Relaxed structures from a DFT study of Si on Ga's site at the Ga core of the perfect 60° dislocation in GaP (F-43m)

They can include metastable forms and reference structures, such as a clean host or a free molecule. Learned potentials proposed many of the starting structures, and made any amorphous part.

The defect in the dipole's cell (Ga287P288Si, net moment 1 μB), relaxed in r2SCAN:
576
Lattice="18.2202 -18.9769 -0.8794 21.7806 18.9769 0.4988 0 0 15.4207" pbc="T T T"
P 23.827 -0.39 -0.228
P 22.125 -3.554 0
Ga 17.62 -2.765 -0.015
Ga 24.341 -2.741 0.004
P 20.069 -6.716 0.144
Ga 22.287 -5.925 0.124
P 15.47 -3.603 0.068
P 19.853 -16.208 0.191
Ga 15.506 -15.416 0.244
Ga 22.143 -15.411 0.19
P 22.299 -13.037 0.217
Ga 24.572 -12.275 0.235
Ga 17.868 -12.246 0.244
P 17.907 -9.885 0.245
P 24.623 -9.877 0.213
Ga 20.123 -9.084 0.203
P 26.883 -6.642 0.189
Ga 15.636 -5.95 0.202
P 29.18 -3.28 0.166
P 15.653 -13.057 0.302
Ga 26.877 -9.068 0.252
Ga 29.137 -5.744 0.25
P 10.661 -0.658 0.265
Ga 13.528 -9.114 0.359
P 13.47 -6.788 0.361
Ga 11.185 -2.927 0.385
Ga 31.657 -2.634 0.445
P 11.33 -9.888 0.484
Ga 9.107 -6.13 0.59
P 38.899 -0.417 0.632
P 32.366 -0.34 0.649
Ga 34.63 0.408 0.639
P 6.883 -6.782 0.696
P 9.096 -3.843 0.708
Ga 4.983 -2.747 0.844
P 35.07 2.753 0.804
Ga 33.128 6.781 0.924
P 5.522 -0.429 1.035
Ga 7.871 0.3 1.044
Ga 1.178 0.423 1.009
Ga 30.899 3.843 0.952
P 30.897 6.132 1.031
P 8.49 2.633 1.107
P 28.687 3.138 1.143
Ga 28.666 9.884 1.133
Ga 10.912 3.32 1.232
P 10.881 5.776 1.212
P 13.133 9.086 1.232
P 26.459 9.138 1.227
Ga 29.114 0.83 1.303
P 24.322 5.959 1.323
Ga 13.125 6.66 1.283
Ga 26.474 6.82 1.252
P 19.872 9.082 1.333
Ga 15.388 9.877 1.303
Ga 22.086 9.89 1.314
P 15.451 12.269 1.304
P 22.146 12.25 1.337
Ga 17.722 13.036 1.349
Ga 24.361 13.07 1.302
P 15.625 2.729 1.413
Ga 17.839 3.545 1.443
Ga 24.474 3.615 1.388
P 17.694 5.916 1.362
Ga 19.909 6.716 1.363
P 17.92 15.405 1.406
P 24.535 15.425 1.376
Ga 20.205 16.217 1.417
P 13.864 -0.51 1.497
P 22.328 2.756 1.453
Ga 16.013 0.371 1.594
P 20.524 -0.417 1.682
P 27.154 -0.312 1.693
Ga 22.691 0.407 1.675
P 18.759 -3.569 1.934
Ga 20.946 -2.766 1.9
P 25.577 -3.499 1.973
Ga 14.348 -2.808 1.977
Ga 27.826 -2.621 2.007
Ga 18.785 -15.405 2.127
Ga 21.193 -12.243 2.145
P 21.243 -9.871 2.133
Ga 23.484 -9.085 2.13
P 16.745 -6.74 2.13
P 23.45 -6.702 2.067
Ga 18.936 -5.93 2.064
Ga 25.685 -5.885 2.09
P 16.539 -16.23 2.161
P 18.952 -13.04 2.165
Ga 14.592 -12.243 2.242
P 27.997 -9.914 2.197
Ga 16.807 -9.093 2.177
P 30.266 -6.612 2.207
P 14.611 -9.902 2.271
Ga 12.373 -6.027 2.305
Ga 32.556 -5.882 2.346
P 12.257 -3.709 2.292
Ga 10.229 -9.153 2.436
P 32.715 -3.497 2.396
P 10.203 -6.85 2.491
Ga 35.062 -2.752 2.459
Ga 31.253 0.681 2.484
Ga 5.844 -5.966 2.649
P 35.589 -0.419 2.581
Ga 37.87 0.403 2.574
P 5.933 -3.629 2.746
Ga 8.145 -2.97 2.675
Ga 34.063 3.633 2.735
P 31.853 2.942 2.838
P 34.167 5.964 2.828
P 2.211 -0.398 2.931
P 8.764 -0.703 2.997
Ga 4.503 0.413 2.961
P 5.011 2.752 2.996
Ga 7.364 3.476 3.03
P 7.465 5.875 3.049
Ga 29.8 6.847 2.989
P 29.774 9.153 3.038
Ga 27.615 3.801 3.138
Ga 9.75 6.629 3.119
Ga 12.007 9.929 3.138
P 12.174 2.613 3.197
P 14.304 5.888 3.233
P 27.597 6.106 3.154
P 16.519 9.08 3.239
P 23.183 9.097 3.235
Ga 25.375 9.917 3.175
P 25.413 12.255 3.213
Ga 12.621 0.242 3.315
P 25.559 2.811 3.321
Ga 14.41 3.497 3.301
P 21.034 5.924 3.297
Ga 16.541 6.698 3.277
Ga 23.219 6.745 3.26
Ga 18.758 9.87 3.261
P 18.825 12.24 3.274
Ga 21.065 13.045 3.274
P 21.262 15.407 3.335
Ga 23.51 16.241 3.319
P 19.009 2.751 3.393
Ga 21.197 3.564 3.372
P 17.193 -0.425 3.569
P 23.859 -0.403 3.634
Ga 19.366 0.395 3.571
Ga 26.001 0.485 3.569
Ga 17.619 -2.766 3.841
P 15.47 -3.605 3.923
P 22.123 -3.56 3.856
Ga 24.338 -2.748 3.857
P 19.851 -16.208 4.047
Ga 22.141 -15.411 4.046
P 20.067 -6.72 3.999
P 26.878 -6.646 4.041
Ga 22.285 -5.929 3.979
P 29.158 -3.289 4.012
Ga 15.482 -15.42 4.093
P 22.298 -13.038 4.073
Ga 24.571 -12.276 4.09
Ga 17.861 -12.25 4.098
P 17.904 -9.887 4.1
P 24.621 -9.878 4.067
Ga 20.121 -9.087 4.057
Ga 26.875 -9.07 4.106
Ga 15.636 -5.952 4.057
Ga 29.13 -5.75 4.101
P 10.662 -0.656 4.121
P 15.644 -13.06 4.156
Ga 13.526 -9.119 4.214
P 13.47 -6.791 4.216
Ga 11.186 -2.925 4.242
P 11.329 -9.897 4.339
Ga 31.603 -2.612 4.3
Ga 9.108 -6.128 4.446
P 38.902 -0.421 4.488
P 32.151 -0.271 4.453
Ga 34.499 0.429 4.48
P 6.885 -6.78 4.553
P 9.097 -3.841 4.564
P 35.032 2.759 4.647
Ga 4.984 -2.748 4.699
Ga 30.899 3.804 4.815
Ga 33.119 6.768 4.778
P 5.524 -0.43 4.89
Ga 7.872 0.299 4.899
Ga 1.179 0.422 4.865
P 30.895 6.102 4.883
P 8.491 2.632 4.962
P 28.739 3.021 5.012
Ga 28.667 9.885 4.989
Ga 10.913 3.32 5.087
P 10.881 5.776 5.067
Ga 13.125 6.66 5.137
Ga 26.486 6.829 5.094
P 13.132 9.086 5.086
P 26.458 9.147 5.093
Ga 24.457 3.604 5.244
P 17.694 5.915 5.218
P 24.333 5.955 5.18
Ga 19.91 6.714 5.221
P 19.874 9.08 5.189
Ga 15.387 9.878 5.157
Ga 22.089 9.888 5.171
P 22.147 12.248 5.193
P 15.452 12.27 5.158
Ga 17.723 13.036 5.204
Ga 24.363 13.066 5.159
P 24.536 15.422 5.231
P 15.627 2.729 5.268
P 22.312 2.753 5.32
Ga 17.843 3.544 5.298
P 17.92 15.404 5.26
Ga 20.205 16.214 5.272
P 13.865 -0.51 5.353
P 20.527 -0.421 5.536
P 27.154 -0.342 5.549
Ga 16.014 0.37 5.451
Ga 22.696 0.404 5.519
P 18.759 -3.571 5.79
P 25.573 -3.511 5.828
Ga 14.348 -2.809 5.832
Ga 20.946 -2.769 5.755
Ga 29.055 0.873 5.815
P 23.447 -6.706 5.922
Ga 18.935 -5.931 5.919
Ga 25.684 -5.895 5.946
Ga 27.83 -2.656 5.875
P 16.52 -16.23 6.01
Ga 18.774 -15.406 5.978
P 18.947 -13.042 6.019
Ga 21.19 -12.245 6
P 21.241 -9.873 5.988
Ga 16.808 -9.093 6.033
Ga 23.482 -9.089 5.985
P 16.745 -6.741 5.985
Ga 14.593 -12.241 6.099
P 14.612 -9.901 6.128
P 27.997 -9.914 6.052
P 30.265 -6.611 6.059
P 12.257 -3.711 6.147
Ga 12.373 -6.03 6.16
Ga 32.553 -5.875 6.193
P 32.708 -3.484 6.232
Ga 10.229 -9.158 6.289
P 10.203 -6.854 6.346
Ga 35.055 -2.746 6.305
P 35.545 -0.407 6.397
Ga 37.843 0.405 6.407
Ga 5.845 -5.966 6.505
Ga 8.145 -2.97 6.531
Ga 31.35 0.687 6.497
P 5.933 -3.629 6.602
Ga 34.085 3.64 6.605
P 31.883 2.96 6.722
P 34.17 5.969 6.686
P 2.214 -0.4 6.784
Ga 4.505 0.412 6.816
P 5.012 2.752 6.849
Ga 29.804 6.834 6.836
P 8.764 -0.704 6.853
Ga 7.365 3.476 6.884
P 7.465 5.874 6.904
P 29.775 9.143 6.891
Ga 27.652 3.769 6.978
P 27.607 6.078 6.993
Ga 9.75 6.629 6.973
Ga 12.007 9.929 6.992
Ga 25.376 9.917 7.037
P 12.174 2.612 7.052
P 14.303 5.888 7.088
Ga 16.541 6.697 7.132
Ga 23.226 6.741 7.11
P 16.519 9.079 7.093
P 23.184 9.094 7.092
Ga 18.758 9.869 7.115
P 18.825 12.239 7.128
P 25.413 12.255 7.074
Ga 21.065 13.044 7.129
Ga 12.62 0.241 7.17
P 25.575 2.803 7.17
Ga 14.411 3.496 7.156
Ga 21.191 3.561 7.236
P 21.038 5.922 7.153
P 21.264 15.406 7.189
Ga 23.511 16.239 7.173
P 19.005 2.749 7.253
P 17.197 -0.425 7.425
Ga 19.372 0.394 7.427
Ga 25.982 0.473 7.438
P 23.85 -0.416 7.488
P 22.121 -3.564 7.711
Ga 17.619 -2.767 7.696
Ga 24.338 -2.76 7.715
Ga 22.284 -5.933 7.835
P 15.47 -3.605 7.779
P 19.848 -16.208 7.896
Ga 22.14 -15.411 7.898
P 22.297 -13.038 7.926
Ga 24.571 -12.277 7.944
P 24.621 -9.879 7.922
Ga 20.12 -9.088 7.913
P 20.066 -6.722 7.855
P 26.879 -6.648 7.897
Ga 15.635 -5.953 7.913
P 29.168 -3.294 7.876
Ga 15.488 -15.418 7.957
P 15.645 -13.059 8.013
Ga 17.862 -12.25 7.955
P 17.903 -9.888 7.956
Ga 26.876 -9.073 7.961
Ga 29.133 -5.757 7.958
P 10.662 -0.658 7.976
Ga 13.525 -9.12 8.07
P 13.469 -6.792 8.071
Ga 11.186 -2.927 8.096
P 11.328 -9.898 8.194
Ga 31.626 -2.635 8.161
Ga 9.107 -6.131 8.3
P 38.889 -0.417 8.324
P 6.884 -6.786 8.407
P 9.097 -3.844 8.419
P 32.259 -0.314 8.376
Ga 34.564 0.422 8.354
P 35.04 2.76 8.52
Ga 4.984 -2.747 8.554
Ga 33.117 6.767 8.636
P 5.525 -0.429 8.745
Ga 1.172 0.423 8.71
Ga 30.893 3.803 8.692
P 30.892 6.101 8.741
Ga 7.873 0.3 8.755
P 8.491 2.632 8.817
Ga 28.668 9.879 8.84
P 28.735 3.008 8.909
Ga 10.912 3.32 8.941
P 10.88 5.777 8.922
Ga 26.5 6.798 8.939
P 13.132 9.087 8.94
P 26.464 9.124 8.947
P 24.338 5.947 9.033
Ga 13.125 6.66 8.992
P 19.873 9.08 9.044
Ga 15.387 9.879 9.009
Ga 22.087 9.889 9.023
P 22.146 12.249 9.048
P 15.45 12.272 9.006
Ga 24.362 13.068 9.014
P 15.626 2.729 9.125
Ga 24.475 3.597 9.094
P 17.694 5.914 9.073
Ga 19.909 6.714 9.073
Ga 17.721 13.039 9.054
P 17.917 15.408 9.106
P 24.536 15.423 9.087
Ga 20.203 16.217 9.122
P 13.863 -0.511 9.207
P 22.325 2.751 9.177
Ga 17.841 3.543 9.157
Ga 16.012 0.37 9.304
P 20.534 -0.42 9.393
P 27.162 -0.348 9.409
Ga 22.707 0.402 9.383
P 18.759 -3.571 9.645
Ga 20.947 -2.769 9.611
P 25.575 -3.515 9.686
Ga 14.347 -2.81 9.687
Ga 27.832 -2.662 9.735
Ga 29.082 0.841 9.66
Ga 18.785 -15.405 9.833
P 21.242 -9.873 9.843
Ga 23.483 -9.089 9.84
P 16.744 -6.741 9.841
P 23.447 -6.707 9.778
Ga 18.935 -5.932 9.774
Ga 25.684 -5.898 9.803
P 16.538 -16.23 9.865
P 18.951 -13.041 9.874
Ga 21.192 -12.245 9.855
P 27.996 -9.915 9.908
Ga 16.807 -9.094 9.888
P 30.266 -6.616 9.917
Ga 14.594 -12.243 9.956
P 14.61 -9.902 9.984
Ga 12.372 -6.031 10.015
P 12.256 -3.712 10.002
Ga 10.229 -9.159 10.144
Ga 32.557 -5.889 10.05
P 32.72 -3.504 10.093
P 10.202 -6.855 10.201
Ga 35.068 -2.755 10.162
P 35.592 -0.421 10.263
Ga 37.874 0.403 10.267
Ga 5.844 -5.967 10.357
Ga 8.144 -2.971 10.386
Ga 31.368 0.672 10.353
P 5.932 -3.63 10.457
Ga 34.072 3.639 10.475
P 34.168 5.967 10.544
P 2.21 -0.396 10.632
P 31.862 2.954 10.604
P 8.763 -0.704 10.708
Ga 4.502 0.413 10.667
P 5.01 2.753 10.703
Ga 7.364 3.476 10.738
Ga 29.805 6.836 10.692
P 29.774 9.143 10.746
P 7.465 5.874 10.759
Ga 9.75 6.628 10.829
Ga 12.007 9.926 10.848
P 12.173 2.612 10.908
Ga 27.666 3.74 10.9
P 14.302 5.888 10.943
P 27.617 6.056 10.856
P 16.518 9.08 10.946
P 23.183 9.096 10.944
Ga 25.377 9.911 10.883
P 25.414 12.251 10.926
Ga 12.619 0.241 11.025
P 25.582 2.792 11.032
Ga 14.409 3.496 11.011
P 21.036 5.923 11.006
Ga 16.54 6.698 10.985
Ga 23.222 6.743 10.953
Ga 18.756 9.871 10.968
P 18.824 12.241 10.98
Ga 21.063 13.046 10.981
P 21.262 15.408 11.039
Ga 23.51 16.243 11.026
P 19.012 2.751 11.109
Ga 21.202 3.562 11.09
P 17.193 -0.425 11.277
P 23.872 -0.411 11.35
Ga 19.366 0.394 11.277
Ga 26.018 0.465 11.32
P 15.469 -3.606 11.634
P 22.124 -3.562 11.567
Ga 17.619 -2.767 11.551
Ga 24.342 -2.758 11.574
P 20.067 -6.72 11.71
Ga 22.285 -5.931 11.69
P 29.17 -3.296 11.734
P 19.855 -16.207 11.753
Ga 15.504 -15.417 11.807
Ga 22.143 -15.41 11.754
P 22.299 -13.037 11.782
Ga 24.572 -12.276 11.8
Ga 17.867 -12.248 11.809
P 17.906 -9.887 11.811
P 24.622 -9.879 11.778
Ga 20.122 -9.086 11.768
Ga 26.876 -9.071 11.818
P 26.88 -6.647 11.755
Ga 15.634 -5.953 11.768
Ga 29.134 -5.757 11.815
P 10.661 -0.658 11.832
P 15.651 -13.058 11.868
Ga 13.523 -9.121 11.926
P 13.468 -6.794 11.927
Ga 11.185 -2.927 11.951
Ga 31.63 -2.652 12.015
P 11.324 -9.901 12.051
Ga 9.107 -6.13 12.154
P 38.912 -0.42 12.183
P 32.292 -0.34 12.209
Ga 34.594 0.416 12.206
P 6.883 -6.782 12.262
P 9.096 -3.843 12.274
Ga 4.982 -2.747 12.408
P 35.062 2.756 12.368
Ga 33.119 6.763 12.494
P 5.52 -0.428 12.599
Ga 7.87 0.299 12.609
Ga 1.186 0.424 12.568
Ga 30.875 3.8 12.58
P 30.889 6.097 12.598
P 8.489 2.632 12.672
Ga 28.667 9.884 12.691
Ga 10.911 3.32 12.797
P 10.88 5.776 12.777
Ga 13.124 6.66 12.848
Ga 26.482 6.81 12.767
P 13.132 9.086 12.797
P 26.462 9.131 12.8
P 28.7 2.988 12.913
Ga 24.483 3.613 12.941
P 17.693 5.916 12.927
P 24.327 5.958 12.882
Ga 19.908 6.716 12.926
P 19.871 9.082 12.898
Ga 15.388 9.875 12.866
Ga 22.085 9.891 12.876
P 15.453 12.265 12.864
P 22.144 12.251 12.901
Ga 17.723 13.034 12.911
Ga 24.36 13.07 12.866
P 24.533 15.425 12.94
P 15.624 2.728 12.978
P 22.336 2.757 13.038
Ga 17.839 3.544 13.008
P 17.925 15.401 12.963
Ga 20.21 16.215 12.978
P 13.863 -0.512 13.063
P 20.524 -0.418 13.24
Ga 16.012 0.37 13.159
Ga 22.692 0.405 13.224
P 27.202 -0.335 13.288
P 18.759 -3.569 13.5
P 25.578 -3.508 13.543
Ga 14.346 -2.811 13.543
Ga 20.947 -2.766 13.464
P 23.448 -6.704 13.633
Ga 18.936 -5.929 13.629
Ga 27.835 -2.648 13.591
P 16.543 -16.229 13.722
Ga 18.789 -15.404 13.689
P 18.953 -13.04 13.73
Ga 21.194 -12.243 13.711
P 21.243 -9.871 13.698
Ga 16.81 -9.091 13.743
Ga 23.483 -9.087 13.696
P 16.746 -6.739 13.696
Ga 25.685 -5.891 13.659
Ga 14.601 -12.238 13.81
P 14.614 -9.899 13.838
P 27.997 -9.914 13.764
P 30.267 -6.613 13.774
Ga 12.369 -6.034 13.87
Ga 32.559 -5.892 13.907
P 12.255 -3.714 13.857
P 32.729 -3.51 13.946
Ga 29.074 0.831 13.925
Ga 10.22 -9.165 13.999
Ga 35.075 -2.756 14.016
P 10.197 -6.86 14.056
P 35.619 -0.425 14.115
Ga 37.89 0.402 14.119
Ga 5.843 -5.965 14.213
Ga 8.144 -2.97 14.241
Ga 31.472 0.652 14.186
P 5.931 -3.629 14.311
Ga 34.11 3.641 14.32
P 31.911 2.949 14.442
P 34.178 5.971 14.399
P 2.21 -0.396 14.495
Ga 4.502 0.413 14.526
Ga 29.804 6.829 14.545
P 8.763 -0.704 14.562
P 5.011 2.753 14.56
Ga 7.364 3.476 14.595
P 7.465 5.875 14.615
P 29.757 9.136 14.6
Si 27.646 3.823 14.722
P 27.578 6.059 14.708
Ga 9.75 6.629 14.685
Ga 12.007 9.928 14.705
Ga 25.372 9.919 14.737
P 12.173 2.612 14.762
P 14.303 5.888 14.798
Ga 16.541 6.698 14.841
Ga 23.22 6.747 14.814
P 16.518 9.08 14.804
P 23.181 9.098 14.798
Ga 18.757 9.871 14.825
P 18.824 12.241 14.839
P 25.412 12.257 14.778
Ga 21.063 13.046 14.839
Ga 12.619 0.241 14.88
P 25.643 2.832 14.878
Ga 14.409 3.496 14.866
Ga 21.19 3.565 14.94
P 21.034 5.925 14.86
P 21.262 15.409 14.9
Ga 23.509 16.242 14.883
P 19.005 2.751 14.96
P 17.195 -0.424 15.133
Ga 19.369 0.396 15.134
Ga 25.984 0.423 15.15
